[r2SCAN with HSE06 band edges] MgAl2O4 spinel (Fd-3m), interstitial Fe (remark: a lower state may be missing; less sure for a partly filled d or f shell; an unsure finite-size correction; the host's gap may be too narrow): (3+/2+) triple donor level above the valence band = 2.18 eV, (3+/2+) triple donor level below the conduction band = 5.00 eV
[r2SCAN+rVV10] OH-terminated α-Al2O3(0001) with 15.3 bridging OH nm⁻², band of the antisymmetric Al-O stretch of O bonded to three Al (one mode per cell) at the reacting site after the step O-SiMe3* + Al2Me6 → O-Al2Me5* + SiMe4 (earlier: SiMe3(NMe2) binds at O-H and loses NMe2 as HNMe2), A_cell = 1.4 nm² (remark: such values missed their lab check in r2SCAN+rVV10; the product may have lower forms): ω_harm = 791 cm^-1
[HISS] V_O with added S near the a-HfO2/a-In3GaZn2O8 interface, 0.5 Å from interface 1 on the amorphous In3GaZn2O8 side (remark: one site in one model; a metastable level in HSE06; the glass itself may hold the carrier; includes a wider rearrangement of the stack; the same calculation in HSE06 missed its lab check): +6/+4 trap level above the valence band edge of amorphous In3GaZn2O8 = 2.38 eV
[DD-r2SCAN] rutile titanium dioxide, Au_Ti defect, N↑ − N↓ equivalent to 1 μB at q = -2 and 0 μB at q = -3, higher-lying local minimum at q = -2 (remark: depends on the cell's size; a lower state was found; such barriers missed their lab check, and real ones can be far lower): classical thermal barrier for electron capture from the 1D configuration-coordinate model, starting charge state -2 = 0.04 eV, Marcus electron-capture barrier, q = -2 = 0.02 eV
[DFT (PBEsol)] Mg at the (21-31) twin boundary in hcp Ru, 1.07 solute atoms per nm² (remark: the same calculation in r2SCAN missed its lab check): min. E_seg, E(most stable segregation site) − E(most stable site in bulk Ru) = -0.87 eV
[LAK ΔSCF on r2SCAN geometries] amorphous GaZnO_x (Ga/Zn = 1/1), Ga atom (neighbours O at 1.81, 1.81, 1.94 and 1.99 Å; nearest metal Zn at 2.95 Å), no defects, quench #4 (remark: not checked against measurements; a learned potential made the glass): Ga 2p core-level binding energy shift relative to the Ga average in the defect-free film = 0.39 eV
[r2SCAN meta-GGA] H_i near the a-La2O3/a-SiO2 interface, site in a-La2O3 at 5.3 Å from interface no. 2, bound to 1 O in the +1 state and to 3 La in the -1 state, Fermi energy at the a-La2O3 valence band edge, vs. H2 molecules (remark: one site in one model; not checked against measurements): defect formation energy in charge state +1 = -2.59 eV
[r2SCAN meta-GGA] one Ge interstitial in porous carbon-doped oxide (SiCOH) with a methyl-to-Si ratio of 2/3, charge state q = 0, arithmetic mean over cells (remark: the glass is a bond-switching model): Bader charge of Ge at the transition state of migration = 0.24 e, total magnetization at the diffusion saddle point = 0.0 Bohr magnetons, nearest-neighbor distance of Ge at the transition state of migration = 1.70 Å, strain energy of the amorphous host at the migration saddle point = 1.17 eV
[r2SCAN meta-GGA] amorphous multicomponent oxide with In, Ga and Zn cations in a mole ratio of 2:3:1, In atom (bonded to 5 O; to 6 O without the defect; 3.16 Å from the defect) at interstitial H (charge -1; as a hydroxyl; nearest metals In at 2.6 Å, In at 2.7 Å, In at 2.7 Å, In at 2.8 Å and In at 2.9 Å) (remark: not checked against measurements; a learned potential made the glass; it may ionize in a larger cell; metals trap two of the electrons, and in HSE06 such forms are almost never as stable as charge +1; includes a lasting rearrangement of the glass; without the cell's charged background, about 0.2 eV higher per unit of positive charge; with the core hole its sign may differ): In 1s binding energy shift in the initial-state approximation, relative to the In mean in the pristine film = -0.02 eV, defect-induced initial-state shift in the In 1s binding energy of the same atom = -0.05 eV
[RPBE on rescaled r2SCAN geometries] Al3Ru2 (I4/mmm), freestanding 2.86 nm thick membrane with (001) surface orientation, made, 20 atomic planes, Al termination top and bottom, bulk-truncated d12(Al–Ru) = 1.26 Å, 300 K, I ∥ [110] (remark: not checked against measurements): Sharvin conductance per unit width = 18.0 G₀/nm, ballistic conductance per unit cross-sectional area = 0.482 ×10¹⁵ S/m², area-normalized ballistic conductance relative to bulk = 0.961, (σ/τ)/(σ/τ)_bulk at equal constant τ = 1.01
[r2SCAN ΔSCF on r2SCAN+rVV10 geometries] pristine (0001) facet of β-phase Si3N4, N atom (in C6H17N2Si; bonded to 2 C and Si, and to Si of the surface; N-C 1.50 Å, N-Si 2.06 Å, N-surface Si 1.81 Å) of reacted SiMe2(NMe2)2 (split into C6H17N2Si (on N and Si) and H (on N)), surface coverage 0.67 nm⁻² (remark: its lab check passed, but had no case like this; the surface is metastable, as it has a lower form; other products may be lower): N 1s binding energy (referenced to the vacuum level of the adsorbate-free surface, calibrated to one measured line) = 405.78 eV, binding energy offset of the nitrogen 1s photoemission peak from the substrate's own peak = 3.14 eV, N 1s core-level shift excluding final-state screening, relative to the same line of the substrate = 2.88 eV, screening component of the substrate-referenced nitrogen 1s binding-energy shift = 0.26 eV
[PBE0-D3(BJ)/SMD//B3LYP-D4] solution-phase Si–Br scission by HF (halogen-etched silicon model cluster Si(SiH3)3–Br, water as solvent), 1 extra explicit H2O, 1 M etchant, associative mechanism (remark: this method missed its lab check): ΔG‡ at 25 °C (maximum rise in G from the reactants or any prior minimum) = 42.3 kJ/mol, common logarithm of the transition-state theory (TST) rate per bond per second in 1 molar etchant at 25 °C = 5.4